First-principles data

Al₂Hf₅N₃ (R3̄m, No. 166), compare: mixture; RPBE against the same mixture relaxed again; energy above the competing-phase mixture (RPBE) 13 meV/atom
AgGa₅Se₈ (Amm2, No. 38); r2SCAN+rVV10; density 5.32 g/cc; decomposition energy (negative if stable) 12 meV/atom; cohesive energy per atom 3.48 eV atom⁻¹
Mg₂CdZnS₄ (I4̄2m, No. 121); r2SCAN; electron DOS mass 0.24 m_e; hole density-of-states effective mass 2.73 m_e; minimum interband spacing to the next-higher band over near-edge electron states 1.07 eV; lightest principal electron mass 0.24 m_e; maximum directional electron effective mass 0.26 m_e; energy separation between the CBM and the opposite-spin conduction band edge 0.00 eV
Ca3Bi2O (Pbam); r2SCAN; G-modulus 20 GPa; elastic modulus (E) 51 GPa
NbPd₂Pt (Pmmn, No. 59), (021) face; r2SCAN; surface formation energy 2.0 J m-2
ZnGa₂S₄ (P4̄2m, No. 111); HSE06; calculated E_g^dir 3.17 eV; calculated SOC-corrected band gap 3.14 eV
Ag₂Zn₂Mo₃O₁₂ (P1, No. 1); r2SCAN+U; incompressibility 75 GPa
Sr₈Pt₇SnTe₈O₄₈ (P312, No. 149); r2SCANh; magnetic moment per atom 0.0 Bohr magnetons per atom
Cu₂GeTe₂S (Cc, No. 9), neutral sulfur-site vacancy, under sulfur-rich conditions; r2SCAN+rVV10; energy of formation 2.2 eV
cubic TlI; r2SCAN+rVV10; G-modulus 11 GPa; elastic modulus (E) 28 GPa
MgPd₅Te (P4/mmm, No. 123); the RPA on the rivals' mixture (on r2SCAN's orbitals); energy relative to the competing phase assemblage in the random-phase approximation -43 meV/atom
pyrochlore La₂Ce₂O₇; HSE06; calculated E_g^dir 4.14 eV; calculated SOC-corrected band gap 4.09 eV; density 6.43 g/cc; decomposition energy (negative if stable) 10 meV/atom
HgGa₄As₄Se (R3m, No. 160); HSE06; calculated energy gap 1.0 eV
chalcopyrite MgSnAs₂, (102) face; r2SCAN; surface formation energy 0.7 J m-2
galena (PbS) (Fm-3m); HSE06; calculated E_g^dir 0.88 eV; calculated SOC-corrected band gap 0.37 eV [experiment: smallest direct gap = 0.41 eV (rocksalt, 300 K), band gap = 0.39 eV (300 K)]
Cu₈Cd₃ZrSn₄Te₈Se₈ (Imm2, No. 44); r2SCAN+rVV10; V/N 27 Å³ per atom